Computed values

Crystal  Case  Theory  Remark  Result
reaction TiCpCl3* + H* → TiCl3* + CpH* on Al-terminated γ-TiAl(110) precovered with 6.6 H per nm²  periodic surface cell of 1.37 square nanometres  rev-vdW-DF2  this method missed its lab check on clean surfaces' barriers; the layer rearranges into a lower form than its reference; the clean surface's value is doubtful; it binds differently on the clean surface  energy of the transition state less that on the clean surface, both relative to the gas 0.01 eV
elementary step *CH2CCH → *CHCCH + *H on tetragonal-phase MoSi2(110) with mixed Mo/Si termination  -  harmonic transition-state theory on optB88-vdW//rev-vdW-DF2  the same calculation in rev-vdW-DF2 missed its lab check on barriers  log10 of the forward rate constant in s⁻¹ (200 °C) 5.2; log10 of the forward rate constant in s⁻¹ (300 °C) 6.5; log10 of the forward rate constant in s⁻¹ (400 °C) 7.5; log10 of the backward rate constant in s⁻¹ (300 °C, per site at unit coverages) 7.1
non-crystalline SnO2  reaction Sn-O + H2 → Sn-H + H-O of one molecule with one Sn-O bond, one representative bond, d(Sn–O) = 2.03 Å, forming ∠Sn–O–Sn = 107° and 127°, attacked Sn bound to 6 O, leaving O to 3 Sn  r²SCAN+rVV10  a learned potential made the glass  zero-point correction to the energy of the molecule beside the bond before it reacts (relative to the free gas and the empty glass) 0.17 eV
m-HfO2  C_O-Si_Hf complex, O site with Hf coordination number 4 and average bond distance 2.20 Å, supercell moment 0 μB for charge +2, 1 μB for charge +1, metastable atomic arrangement for charge +2  HISS  it has rearranged away from the named sites; one charge is never the lowest (negative U); such barriers missed their lab check, and real ones can be far lower  classical capture barrier from the configuration-coordinate curves (electron capture at charge +2) 1.20 eV; Marcus capture barrier (electron capture at charge +2) 1.00 eV
non-crystalline InGaZnO4  reaction In-O + NH3 → In-NH2 + H-O of one molecule with one In-O bond, site: one bond selected for low TS energy, length: 2.12 Å, attacked In neighbours: 6 O, leaving O neighbours: 1 Zn + 2 In, angles to the bond at O: 116°, 138°  PBE0-D3(BJ) on r²SCAN+rVV10 geometries  barely checked against measurements; a learned potential made the glass; other bonds change too; probably about 0.2 eV too low, to judge by coupled cluster on molecules; the search is unsure in glasses with a metal; includes the molecule's move from another atom, where it may react more easily  activation barrier (from the molecule's lowest state beside the bond) 0.34 eV
in-layer Ru interstitial defect in free-standing ML 2H-MoS2  -  rev-vdW-DF2  the same atoms are lower as another defect; not checked against measurements  binding energy of the free neutral atom to the sheet (positive if bound) 2.16 eV
zincblende GaAs  C_As-Ga_As complex, charge -1, atom: C with 4 Ga at 2.00 to 2.07 Å, part of the defect  HSE06 ΔSCF on r²SCAN geometries  such values missed their lab check; one k-point can split like atoms by about 0.3 eV  core-level C 1s binding-energy shift (relative to C on As's site at charge -1) 0.15 eV
non-crystalline Y2Si2O7  one He atom, lowest-energy solute site in one amorphous cell, centred 2.57 Å from the nearest atom of the solute-free host, minimum solute–host separation r(He–O) = 2.59 Å  rev-vdW-DF2 on r²SCAN+rVV10 geometries  not checked against measurements; a learned potential made the glass  solution energy (from the free gas, negative if bound) 0.07 eV
Al diffusion along the Σ19 (116)[1-10] symmetric tilt grain boundary in bcc Mo  -  PBEsol  the same calculation in r2SCAN missed its lab check  activation energy including any defect formation (along [1-10]) 1.46 eV
cubic Sc2O3  N_i center  HSE06  a lower state may be missing; the guest may have taken a host atom's site; a further charge may be stable; this method missed its lab check  lowest stable charge -3 e
bare β-Ga2O3(010)  surface Ga atom (bonded to 5 O; 1.7 Å below the adsorbate-free surface's top heavy atom) beside reacted AlMe3 (split into C2H6Al (on Ga and O) and CH3 (on Ga)), coverage 0.73 per nm²  r²SCAN on r²SCAN+rVV10 geometries  the surface is metastable, as it has a lower form; other products may be lower  Bader charge of Ga (ground state) 1.94 e; Bader charge of Ga (with the core hole, counting its charge) 2.31 e
bare Cu(111) slab  F atom (bonded to S; F-S 1.57 Å; one of 2 alike) of intact adsorbed SF4, areal coverage of 1.14 per square nanometer  r²SCAN+rVV10  -  height above the adsorbate-free surface's top heavy atom 3.4 Å